DFT results

- *HCOOH → *CHOH + *O over Mo(111): harmonic transition-state theory on RPBE//rev-vdW-DF2 decadic logarithm of the forward rate coefficient in s⁻¹ at 200 °C 5.9, decadic logarithm of the forward rate coefficient in s⁻¹ at 300 °C 7.2, decadic logarithm of the forward rate coefficient in s⁻¹ at 400 °C 8.0, 300 °C reverse rate constant per site at unit coverages, log10(k/s⁻¹) 4.4, log10 γ at 300 °C, γ = reaction probability per gas-surface collision -2.2
- the reaction PO* → O* + P* on Ru(10-15): harmonic transition-state theory on r2SCAN+rVV10//rev-vdW-DF2 (remark: the same calculation in rev-vdW-DF2 missed its lab check on barriers) decadic logarithm of the forward rate coefficient in s⁻¹ at 200 °C 6.3, decadic logarithm of the forward rate coefficient in s⁻¹ at 300 °C 7.4, decadic logarithm of the forward rate coefficient in s⁻¹ at 400 °C 8.2, 300 °C reverse rate constant per site at unit coverages, log10(k/s⁻¹) -1.3
- the reaction Al(CH3)2F* → Al(CH3)2* + F* on Al-terminated γ-TiAl(110): harmonic transition-state theory on RPBE//rev-vdW-DF2 decadic logarithm of the forward rate coefficient in s⁻¹ at 200 °C 8.0, decadic logarithm of the forward rate coefficient in s⁻¹ at 300 °C 8.9, decadic logarithm of the forward rate coefficient in s⁻¹ at 400 °C 9.5, 300 °C reverse rate constant per site at unit coverages, log10(k/s⁻¹) 12.5, log10 γ at 300 °C, γ = reaction probability per gas-surface collision -3.8
- H2O* → OH* + H* on the Al-terminated RuAl(100) surface: harmonic transition-state theory on r2SCAN+rVV10//rev-vdW-DF2 (remark: the same calculation in rev-vdW-DF2 missed its lab check on barriers) decadic logarithm of the forward rate coefficient in s⁻¹ at 200 °C 9.4, decadic logarithm of the forward rate coefficient in s⁻¹ at 300 °C 9.9, decadic logarithm of the forward rate coefficient in s⁻¹ at 400 °C 10.3, 300 °C reverse rate constant per site at unit coverages, log10(k/s⁻¹) 3.1, log10 γ at 300 °C, γ = reaction probability per gas-surface collision -0.2
- (CH3)3CN* → CH3C(CH2)(CH3)N* + H* on the Al-terminated Al3Ta(110) surface: harmonic transition-state theory on rev-vdW-DF2 (remark: this method missed its lab check on barriers) decadic logarithm of the forward rate coefficient in s⁻¹ at 200 °C -5.8, decadic logarithm of the forward rate coefficient in s⁻¹ at 300 °C -2.6, decadic logarithm of the forward rate coefficient in s⁻¹ at 400 °C -0.4, 300 °C reverse rate constant per site at unit coverages, log10(k/s⁻¹) 4.5
- formation of cyclo[C(CH3)CH2CH2CH2CH]* and H* from cyclo[C(CH3)CH2CH2CH2CH2]* on the Ir(111) facet: harmonic transition-state theory on RPBE//rev-vdW-DF2 decadic logarithm of the forward rate coefficient in s⁻¹ at 200 °C 9.4, decadic logarithm of the forward rate coefficient in s⁻¹ at 300 °C 10.1, decadic logarithm of the forward rate coefficient in s⁻¹ at 400 °C 10.5, 300 °C reverse rate constant per site at unit coverages, log10(k/s⁻¹) 6.5
- the reaction CH3NCH* → CH3N* + CH* on Si/Ti-terminated C54-TiSi2(131) (axes a < b < c): harmonic transition-state theory on optB88-vdW//rev-vdW-DF2 (remark: the same calculation in rev-vdW-DF2 missed its lab check on barriers; the surface itself rearranges) decadic logarithm of the forward rate coefficient in s⁻¹ at 200 °C 2.0, decadic logarithm of the forward rate coefficient in s⁻¹ at 300 °C 4.0, decadic logarithm of the forward rate coefficient in s⁻¹ at 400 °C 5.5, 300 °C reverse rate constant per site at unit coverages, log10(k/s⁻¹) -5.9
- the reaction CC(O)CHC(C)O* → CHC(C)O* + CCO* on Rh(211): harmonic transition-state theory on optB88-vdW//rev-vdW-DF2 (remark: the same calculation in rev-vdW-DF2 missed its lab check on barriers) decadic logarithm of the forward rate coefficient in s⁻¹ at 200 °C 1.1, decadic logarithm of the forward rate coefficient in s⁻¹ at 300 °C 3.5, decadic logarithm of the forward rate coefficient in s⁻¹ at 400 °C 5.1, 300 °C reverse rate constant per site at unit coverages, log10(k/s⁻¹) 1.9
- PF2* dissociation to PF* and F* on NiSi(010) with mixed Ni/Si termination (indexed with b < a < c): harmonic transition-state theory on r2SCAN+rVV10//rev-vdW-DF2 (remark: the same calculation in rev-vdW-DF2 missed its lab check on barriers) decadic logarithm of the forward rate coefficient in s⁻¹ at 200 °C 10.6, decadic logarithm of the forward rate coefficient in s⁻¹ at 300 °C 11.0, decadic logarithm of the forward rate coefficient in s⁻¹ at 400 °C 11.2, 300 °C reverse rate constant per site at unit coverages, log10(k/s⁻¹) -2.5
- the reaction AlCl2I* → AlClI* + Cl* on Al-terminated θ-CuAl2(001): harmonic transition-state theory on r2SCAN+rVV10//rev-vdW-DF2 (remark: the same calculation in rev-vdW-DF2 missed its lab check on barriers) decadic logarithm of the forward rate coefficient in s⁻¹ at 200 °C 8.4, decadic logarithm of the forward rate coefficient in s⁻¹ at 300 °C 9.1, decadic logarithm of the forward rate coefficient in s⁻¹ at 400 °C 9.6, 300 °C reverse rate constant per site at unit coverages, log10(k/s⁻¹) 9.4, log10 γ at 300 °C, γ = reaction probability per gas-surface collision 0.0
- the reaction CH3C(CH)O* → CH3CCH* + O* on Al/Rh-terminated RhAl(110): harmonic transition-state theory on rev-vdW-DF2 (remark: this method missed its lab check on barriers) decadic logarithm of the forward rate coefficient in s⁻¹ at 200 °C 5.0, decadic logarithm of the forward rate coefficient in s⁻¹ at 300 °C 6.4, decadic logarithm of the forward rate coefficient in s⁻¹ at 400 °C 7.4, 300 °C reverse rate constant per site at unit coverages, log10(k/s⁻¹) 0.7
- the reaction Ta(NH3)Br2* → Ta(NH2)Br2* + H* on N-terminated ε-TaN(10-11): harmonic transition-state theory on rev-vdW-DF2 (remark: this method missed its lab check on barriers) decadic logarithm of the forward rate coefficient in s⁻¹ at 200 °C 3.5, decadic logarithm of the forward rate coefficient in s⁻¹ at 300 °C 4.9, decadic logarithm of the forward rate coefficient in s⁻¹ at 400 °C 5.9, 300 °C reverse rate constant per site at unit coverages, log10(k/s⁻¹) -6.1
- SiCl2I* ⟶ SiClI* + Cl* dissociation on the mixed Ru/Si-terminated (110) facet of RuSi (CsCl type): harmonic transition-state theory on RPBE//rev-vdW-DF2 (remark: the saddle has no imaginary mode on a rigid slab) decadic logarithm of the forward rate coefficient in s⁻¹ at 200 °C 3.2, decadic logarithm of the forward rate coefficient in s⁻¹ at 300 °C 4.9, decadic logarithm of the forward rate coefficient in s⁻¹ at 400 °C 6.2, 300 °C reverse rate constant per site at unit coverages, log10(k/s⁻¹) 10.2
- surface step MoCl5* + SiH3* → MoCl4* + SiH3Cl* on the silicon-terminated (112) face of tetragonal MoSi2: harmonic transition-state theory on RPBE//rev-vdW-DF2 (remark: only an estimate, as no saddle converged; further bonds break past the saddle) base-10 logarithm of the per-site forward rate constant in s⁻¹ at 200 °C and unit coverages -4.6, base-10 logarithm of the per-site forward rate constant in s⁻¹ at 300 °C and unit coverages -1.6, base-10 logarithm of the per-site forward rate constant in s⁻¹ at 400 °C and unit coverages 0.6, 300 °C reverse rate constant per site at unit coverages, log10(k/s⁻¹) 1.6
- reaction Ni(cyclo[C(CHCH3)CHCHCHCH])(EtCp)* → Ni(EtCp)* + cyclo[C(CHCH3)CHCHCHCH]* on Al/Ni-terminated NiAl(110): harmonic transition-state theory on r2SCAN+rVV10//rev-vdW-DF2 (remark: the same calculation in rev-vdW-DF2 missed its lab check on barriers; no saddle, as the path falls straight to the products) decadic logarithm of the forward rate coefficient in s⁻¹ at 200 °C 10.3, decadic logarithm of the forward rate coefficient in s⁻¹ at 300 °C 10.8, decadic logarithm of the forward rate coefficient in s⁻¹ at 400 °C 11.2, 300 °C reverse rate constant per site at unit coverages, log10(k/s⁻¹) 0.3